DFT results

Formula, Symmetry, System, Theory, Remark, Result, measured
TiCo5Al4, P4/mmm, +2% uniaxial strain along [110], DFT (r2SCAN), doubtful, density of states N(E) averaged over approximately E_F ± 0.2 eV 0.336 states/eV per atom; spin polarisation in the vicinity of the Fermi level 36.54 %; largest local spin magnetic moment μ_spin 0.687 μB, -
trigonal In3SSe2, P3m1, P = 3 GPa, HSE06+D3, -, relative volume change -9.314 %, -
HfIrSb, P42/mmc, -, r2SCAN+SOC, doubtful: it includes the strain energy of another functional's geometry, energy difference ΔE with respect to the F-43m ordered configuration 380.9 meV/atom, -
tetragonal Ta-Ni compound Ta2Ni3, P4/nmm, (001) in-plane biaxial strain of +0.5%, DFT-PBEsol, -, density of states N(E) averaged over approximately E_F ± 0.2 eV 0.497 states/eV per atom; strain energy 0.735 meV/atom; half-trace of the in-plane stress tensor (compression negative) 1.832 GPa, -
BaAlGeH, P3m1, +1.5% uniaxial strain along [0001], HSE06@PBE, -, computed minimum direct band gap 1.649 eV, -
trigonal Zr-Rh-Cu-Al compound Zr2RhCu3Al2, P3m1, -, hybrid DFT (HSE06), -, ΔE_f -0.55 eV/atom, -
tetragonal Ti-Ag-Al compound Ti4AgAl5, P4/mmm, +0.8% axial strain in the [001] direction, DFT-PBEsol, -, R(589 nm) 52.63 %; 589 nm refractive index 3.311; extinction coefficient k at 589 nm 3.062; 193 nm refractive index 1.289; extinction coefficient k at 193 nm 2.622, -
monoclinic SeTe2Zr3, C2/m, -, r2SCAN+D3(BJ), -, V/N 23.7 Å3/atom, -
4H-SZn, -, -, GLLB-SC, -, hole eff. mass (directional harmonic avg.) 0.445 mₑ, SZn (phase not stated): hole mass = 0.59 m_e
tetragonal AgO2Rb5S, P4/mmm, -, DFT (r2SCAN), -, V/N 31.8 Å3/atom, -
orthorhombic B4InN5, Imm2, -, PET-MAD-S 1.6 (machine-learned potential), -, ΔE_f -0.72 eV/atom, -
rhombohedral Ge5Sn2Te7, R-3m, -, PET-OMAD-S (machine-learned potential), -, ΔE_f -0.15 eV/atom, -
cubic strontium hafnium platinum oxide Sr2HfPtO6, Fm-3m, P = 2.5 GPa, hybrid DFT (HSE06), -, V/N 12.8 Å3/atom, -
rhombohedral titanium tin telluride TiSn2Te6, R-3, -, r2SCAN+D3(BJ), -, ρ 6.368 g cm⁻³; mean NN distance 2.821 Å; cell length a 7.194 Å; c-axis length 18.34 Å; mean Te-site bond distance (CN = 3) 2.910 Å, -
tetragonal Fe-Co-Al compound Fe4CoAl5, P4/mmm, -, BEEF-vdW, -, ΔE_f -0.39 eV/atom, -
tetragonal Al2SSe2, I41md, P = 4 GPa, DFT (r2SCAN), -, hole eff. mass (directional harmonic avg.) 0.463 mₑ, -
orthorhombic cadmium tin sulfide CdSnS2, Pmmm, -, PET-OMat-S (machine-learned potential), -, V/N 22.9 Å3/atom, -
cubic Al4CdIr4Li3Rh4, P-43m, -, DFT (r2SCAN), doubtful, density of states N(E) averaged over approximately E_F ± 0.4 eV 0.521 states/eV per atom, -
Sc5FeTe4, I4/m, at 0.5 GPa, PET-OMat-S (machine-learned potential), -, V/N 24.4 Å3/atom, -
1T-Se2Ti, -, -, RPA@r2SCAN, -, ΔE_f -1.20 eV/atom, -
BiAsTe, Pnma, -, PET-MAD-S 1.6 (machine-learned potential), -, V/N 31.5 Å3/atom, -
monoclinic ordered SnTe0.125S0.875, Cm, -, r2SCAN+rVV10, -, hole eff. mass (directional harmonic avg.) 0.549 mₑ, -
orthorhombic copper tin zinc oxide CuSn3Zn2O6, Cmm2, -, r2SCAN+D3(BJ), doubtful, largest local spin magnetic moment μ_spin 0.605 μB, -
tetragonal Ti-Mo-Ru compound Ti4MoRu3, P4/mmm, -, PET-OMat-S (machine-learned potential), -, single-crystal elastic constant C44 64.68 GPa; Hill-averaged Poisson ratio 0.320; isotropic aggregate V_P 6.103 km/s; transverse elastic wave velocity in the polycrystal 3.140 km/s; Debye temperature from elastic constants 425.3 K, -